DFT results

Crystal, Space group, Theory, Result, measured
orthorhombic Ac2InSe4I, Pbam, r²SCAN, density 7.00 g/cm3; energy relative to competing phases 80 meV per atom; cohesive energy per atom 4.29 eV per atom, -
RbNaO2, Pnma, r²SCAN, density 3.60 g/cm3; cohesive energy per atom 2.99 eV per atom, -
hexagonal CaPd3Ga2, P6/mmm, r²SCAN, density 7.76 g/cm3; cohesive energy per atom 4.15 eV per atom; N(EF) 0.21 per eV per atom, -
demicheleite-(I) (BiSI), Pnma, rev-vdW-DF2, density 6.61 g/cm3; energy relative to competing phases -17 meV per atom, "density = 6.75 g/cm³ (paraelectric phase I, X-ray density)"
monoclinic V2O2(OH)3, Cm, r2SCAN+rVV10, density 3.63 g/cm3; energy relative to competing phases 0 meV per atom; cohesive energy per atom 5.09 eV per atom, "V2O2(OH)3 (häggite, C2/m): density = 3.53 g/cm³ (from X-ray cell)"
orthorhombic ordered In0.25Ga0.75, Pmn21, r²SCAN, density 6.27 g/cm3; cohesive energy per atom 2.71 eV per atom; N(EF) 0.16 per eV per atom, -
Li2Mn2OSe2, I4/mmm, r²SCAN, density 4.26 g/cm3; cohesive energy per atom 3.86 eV per atom, -
monoclinic NaLiNi2F6, Pc, r²SCAN, density 4.00 g/cm3; energy relative to competing phases 27 meV per atom; cohesive energy per atom 4.30 eV per atom, -
orthorhombic CsCrO2, Fdd2, r2SCAN+U, density 4.94 g/cm3; energy relative to competing phases 162 meV per atom; N(EF) 0.07 per eV per atom, -
monoclinic AuIn2, C2/m, GGA-PBE, density 9.82 g/cm3; energy relative to competing phases 65 meV per atom; cohesive energy per atom 2.74 eV per atom; N(EF) 0.35 per eV per atom, AuIn2 (Fm-3m): density = 10.3 g/cm³
rhombohedral ordered Sr0.5Ca0.5F2, R-3m, vdW-DF3-opt2, density 3.81 g/cm3; energy relative to competing phases 14 meV per atom, -
NaOH, Amm2, r2SCAN+D3, density 2.39 g/cm3; energy relative to competing phases 40 meV per atom, NaOH (Cmcm): density = 2.03 g/cm³
monoclinic BiGaO3, Cm, r²SCAN, density 8.33 g/cm3; energy relative to competing phases 28 meV per atom; cohesive energy per atom 4.40 eV per atom, -
cubic EuB6, Pm-3m, GGA-PBE, density 5.02 g/cm3; energy relative to competing phases -138 meV per atom; cohesive energy per atom 6.12 eV per atom; N(EF) 0.37 per eV per atom, "density = 4.91 g/cm³ (cubic, 298 K)"
UTa4Si3, I4/mcm, GGA-PBE, density 12.45 g/cm3; energy relative to competing phases 360 meV per atom; cohesive energy per atom 6.76 eV per atom; N(EF) 0.97 per eV per atom, -
orthorhombic Ni4AlSi, Pmn21, r²SCAN, density 7.37 g/cm3; energy relative to competing phases 6 meV per atom; cohesive energy per atom 5.00 eV per atom; N(EF) 0.33 per eV per atom, -
tetragonal Ti2ZnGa, P4/mmm, r²SCAN, density 6.17 g/cm3; energy relative to competing phases 11 meV per atom; cohesive energy per atom 3.84 eV per atom; N(EF) 0.32 per eV per atom, -
tetragonal Y4AsP2, I-42d, r²SCAN, density 5.20 g/cm3; energy relative to competing phases 113 meV per atom; cohesive energy per atom 5.21 eV per atom; N(EF) 0.86 per eV per atom, -
orthorhombic Cu3MnSe2S2, Cmm2, r²SCAN, density 4.66 g/cm3; energy relative to competing phases 45 meV per atom; cohesive energy per atom 3.65 eV per atom, -
tetragonal CuGaBr4, P-42c, GGA-PBE, density 3.91 g/cm3; energy relative to competing phases -34 meV per atom; cohesive energy per atom 2.62 eV per atom, -
rhombohedral Li4ZnP2, R3m, LAK, density 2.57 g/cm3, -
monoclinic SrHgTe2, C2/m, r2SCAN+rVV10, density 6.24 g/cm3; energy relative to competing phases 135 meV per atom; cohesive energy per atom 2.89 eV per atom, -
NH2Cl, Cmc21, r2SCAN+D4, density 1.77 g/cm3; energy relative to competing phases 444 meV per atom, -
hexagonal YHg2, P6/mmm, GGA-PBE, density 11.10 g/cm3; energy relative to competing phases -1 meV per atom; cohesive energy per atom 1.94 eV per atom; N(EF) 0.65 per eV per atom, -
rhombohedral KTlO2, R-3m, r²SCAN, density 7.28 g/cm3; energy relative to competing phases -131 meV per atom; cohesive energy per atom 3.34 eV per atom, -
cubic KMgH3, Pm-3m, r²SCAN, density 1.74 g/cm3; energy relative to competing phases -17 meV per atom, -
tetragonal Rb2MgGeTe4, I-42m, r2SCAN+rVV10, density 4.66 g/cm3; energy relative to competing phases -23 meV per atom; cohesive energy per atom 3.06 eV per atom, -
hexagonal TbNiGa, P-62m, GGA-PBE, density 8.78 g/cm3; energy relative to competing phases 12 meV per atom; N(EF) 0.91 per eV per atom, -
triclinic TeOBr2Cl2, P1, optB86b-vdW, density 3.66 g/cm3, -
tetragonal Ir3Si, P4/mmm, r²SCAN, density 18.37 g/cm3; energy relative to competing phases 252 meV per atom; cohesive energy per atom 6.68 eV per atom; N(EF) 0.91 per eV per atom, Ir3Si (I4/mcm): density = 18.511 g/cm³ (X-ray)
trigonal La3Mn2NbO9, P321, r2SCAN+U, density 6.25 g/cm3; energy relative to competing phases 77 meV per atom, -
hexagonal AsTeCl, P63mc, r2SCAN+rVV10, density 4.91 g/cm3; energy relative to competing phases -2 meV per atom; cohesive energy per atom 2.70 eV per atom, -